{"compound": "sodium titanium nitride (Na2TiN2)", "space_group": "No. 164", "system": "at the lattice parameters of Cu2TiN2", "method": "PET-MAD-S 1.6 (machine-learned potential)", "remark": "doubtful: the result may have an error that comes from the set-up or the analysis", "polycrystalline shear modulus in the Voigt-Reuss-Hill approximation [GPa]": 50.61, "E_Hill [GPa]": 128.8, "elastic tensor component C11 [GPa]": 382.4, "elastic tensor component C12 [GPa]": 154.7, "elastic tensor component C13 [GPa]": 94.90, "elastic tensor component C33 [GPa]": 43.96}
{"compound": "C6H9GaF3NO", "space_group": "No. 14", "method": "rVV10", "lowest ω_opt(Γ) (< 0 if imaginary) [cm-1]": 38.83}
{"compound": "intermetallic Co4NiAl3", "space_group": "No. 99", "system": "+1.12% shear, axes [001] and [100]", "method": "EAM (force field)", "remark": "doubtful: it relaxed to a cell whose proportions differ from the given one's by over 8%", "strain energy [meV per atom]": 0.649, "shear stress τ [GPa]": 1.576}
{"compound": "Hg2Mg5S4Se3", "space_group": "No. 160", "method": "PET-MAD-S 1.6+D3(BJ) (machine-learned potential)", "average volume per atom [Å³/atom]": 24.8}